Calculated properties

Formula  System  Theory  Remark  Result
Cl-Si(100) surface (2×1, 1 Cl on each dimer atom)  etch step (*Si)2(*SiCl)SiCl + Br2(g) → (*Si)2SiBrCl + *SiBrCl (Br2 breaking the Si-Si dimer bond), 1.18 nm² surface cell  r2SCAN+rVV10  this method missed its lab check on barriers; a lower path may exist  ΔE‡ relative to the adsorbed reactants 0.68 eV; ETS (relative to separated reactants) 0.48 eV; overall reaction barrier, taken as the greatest climb from any state to one after it 0.68 eV
O-precovered Ru(0001) (0.25 ML, hcp sites, 2×2)  P atom (in ClP; bonded to Cl, and to O and 2 Ru of the surface) of reacted PCl3 (split into ClP (on O and Ru) and 2 × Cl (on Ru)), surface concentration Γ = 0.99 nm⁻²  PBEsol ΔSCF on r2SCAN+rVV10 geometries  not checked against measurements; other products may be lower  P 2p3/2 binding energy shift relative to P bonded to 3 Cl in gas-phase PCl₃, with the work function of the adsorbate-free surface added -3.95 eV
α-cristobalite SiO₂(101) with 4.9 single Si-OH groups per nm²  reaction O-SiMe3* + H2O → O-H* + SiMe3(OH) (inhibitor's displacement; following O-H* + SiMe3(NMe2) → O-SiMe3* + HNMe2; the grafted Si is bonded to one O of the surface), 1.63 nm² surface cell  transition-state theory on rev-vdW-DF2//r2SCAN+rVV10  not checked against measurements  log10(rate/s⁻¹) per free site from the gas at 1 Torr, 100 °C -13.0; log10(rate/s⁻¹) per free site from the gas at 1 Torr, 200 °C -10.0; log10(rate/s⁻¹) per free site from the gas at 1 Torr, 300 °C -8.0; log10(rate/s⁻¹) per free site from the gas at 1 Torr, 400 °C -6.6; base-10 logarithm of the rate constant (s⁻¹) at 100 °C, with the adsorbed state as the initial state -9.7; base-10 logarithm of the rate constant (s⁻¹) at 200 °C, with the adsorbed state as the initial state -5.2
amorphous InGaZnO4  Ga atom (bonded to 4 O; 3.32 Å from the defect) at an O vacancy (charge 0; the missing O was bonded to 1 In, 1 Ga and 2 Zn; nearest metals Zn at 1.5 Å, Ga at 2.0 Å, Zn at 2.3 Å, In at 2.9 Å and Ga at 3.3 Å)  LAK on r2SCAN geometries  such values missed their lab check; a learned potential made the glass  ⁷¹Ga QCC (C_Q) -24.3 MHz
Ru-doped Σ5 (310)[001] symmetric tilt grain boundary in bcc Mo  occupying Mo lattice sites, 6.37 solutes per nm²  r2SCAN + Landauer transport  this method missed its lab check on pure metals' clean boundaries; may not be converged  change in specific resistance relative to the clean grain boundary 0.096 fΩ m²; area-normalized resistance 0.764 fΩ m²; electron reflection coefficient R (mean) 48.4 %; area-normalized Landauer conductance 0.6333 ×10¹⁵ S/m²
a free-standing (001) film of 6 cation layers cut from polar orthorhombic (Pca21) HfO2  polar axis c, 1×2 cell, with 3 × (OH⁻ added on the positive face and H⁺ added on the negative face) per 52 Å² cell  LDA on r2SCAN+rVV10 geometries  not checked against measurements; includes the effect of the field from its faces' net charge  slab energy in excess of the bulk crystal and free H₂O at 0 K, divided by the total area of both surfaces 0.853 J/m²; E_form from bulk monoclinic P21/c and free molecular H₂O at 0 K 281.1 meV per cation